Computed values

Formula	Symmetry	Theory	Result
KSr2O6I	R-3	r2SCAN+D4	static permittivity 9.9
ZnY2C	P6_3/mmc	r2SCAN meta-GGA	energy of formation -0.33 eV per atom